Calculated properties

Formula	Symmetry	Functional	Remark	Result
KPuP2S7	P21/c	HSE06	-	calculated least direct gap 3.17 eV
Br1 Cl2 In1 Zn1	P2_1/m, #11	HSE06	-	calculated least direct gap 3.82 eV; calculated band gap with spin-orbit coupling 3.77 eV
Ce1 Ho3 Rb3 Se8	R-3m, #166	r2SCAN+rVV10	4f levels left out	calculated least direct gap 1.06 eV
Cr2 K2 O6 Sn1	C2/m, #12	HSE06	-	calculated least direct gap 4.91 eV; calculated band gap with spin-orbit coupling 4.78 eV